First-principles data

Compound  Symmetry  Method  Remark  Result
SbSeI  Pnma  DD-RSH-CAM with spin-orbit coupling  -  calculated DD-RSH-CAM Eg(min. direct) − Eg(fundamental) 0.03 eV
Mn₃Si₂  I4/mmm  r²SCAN  -  volume 14.1 Å³/atom
YNi₂Zn₂  I4/mmm  r²SCAN  -  magnetization M 0.00 μB/atom
MoGeSb  Immm  the learned potential PET-MAD, at its own relaxed structure and not DFT's  -  volume after relaxation with a machine learning potential 19.04 Å³/atom; formation energy ΔEf with structures relaxed and evaluated by a machine-learned interatomic potential -0.004 eV per atom; MLIP energy above competing phases (MLIP-relaxed structures) 93 meV per atom
magnesium superoxide  I4/mmm  r2SCAN+rVV10  the magnetic order is undecided  magnetization M 0.00 μB/atom
KMoF4  P21/c  r2SCAN+U  the magnetic order is undecided  magnetization M 0.00 μB/atom
Fe₂NiB  Pnma  PBE  -  ΔEf -0.21 eV per atom
YRhIn  Pnma  r²SCAN  -  magnetization M 0.00 μB/atom